Simulation summary

a V_O–S complex near the o-Hf0.5Zr0.5O2(100)/a-SiO2 interface (in o-Hf0.5Zr0.5O2, 0.7 Å away from interface 1) was studied in HSE06 (remark: one site in one model; not checked against measurements), where its binding energy (positive if bound) relative to a free S atom (charge +1 before and after) equals 2.23 eV, its binding energy (positive if bound) relative to a free S atom (charge 0 before and after) equals 5.04 eV and its binding energy (positive if bound) relative to a free S atom (Fermi level at the CBM of orthorhombic Hf0.5Zr0.5O2) equals 5.04 eV.
a Si dangling bond (backed by two O and one Si) with added S near the interface of SiO2 on Si0.75Ge0.25(110) strained to Si (1.4 angstroms inside the SiO2 (amorphous) from interface 1) was studied in HISS (remark: one site in one model; the site was built around H, so may be tight; a lower structure may be missing; the passivant also bonds to other atoms; not checked against measurements), where its binding energy (positive if bound) relative to a free S atom (charge +1 before and after) equals 2.88 eV, its binding energy (positive if bound) relative to a free S atom (charge 0 before and after) equals 3.07 eV, its binding energy (positive if bound) relative to a free S atom (charge -1 before and after) equals 4.87 eV, its binding energy (positive if bound) relative to a free S atom (Fermi level at the VBM of Si0.75Ge0.25) equals 2.88 eV, its binding energy (positive if bound) relative to a free S atom (Fermi level at mid-gap of Si0.75Ge0.25) equals 3.85 eV and its binding energy (positive if bound) relative to a free S atom (Fermi level at the CBM of Si0.75Ge0.25) equals 4.43 eV.